We ran HSE06 on Ac2MoH6 (space group Fm-3m, no. 225) and found that its computed band gap is 0.64 eV.
We ran r²SCAN+rVV10 on 1T-ZrS2 and found that its crystallographic density Dx is 3.76 g/cm³, its energy above the convex hull of competing phases is -55 meV atom⁻¹ and its energy of cohesion is 5.84 eV atom⁻¹. Experimentally, it has a density of 3.87 g/cm³ (C6 (CdI2 type), 298 K) and a cohesive energy of 5.98 eV per atom (heats of formation).
When ordered HfBr1.5Cl1.5 (space group Pmmn, no. 59) is calculated with r²SCAN+rVV10, the magnetic moment is 0.00 μB per atom.
We ran r2SCAN on Zr2SnN (space group P6_3/mmc, no. 194) and found that its cell volume per atom is 17.3 Å³/atom.
We ran r²SCAN+rVV10 on TlYS2 (space group R-3m) and found that its crystallographic density Dx is 5.76 g/cm³, its energy above the convex hull of competing phases is -38 meV atom⁻¹ and its energy of cohesion is 4.95 eV atom⁻¹.
When MnThI6 (space group R-3, no. 148) is calculated with r²SCAN+rVV10, the cell volume per atom is 39.6 Å³/atom.
When CsB2F7 (space group P-1, no. 2) is calculated with PBEsol, the cell volume per atom is 17.7 Å³/atom.
When LuCuSi (space group P63/mmc) is calculated with r2SCAN, the crystallographic density Dx is 8.50 g/cm³, the energy of cohesion is 4.98 eV atom⁻¹ and the electronic DOS g(EF) is 0.34 per eV per atom.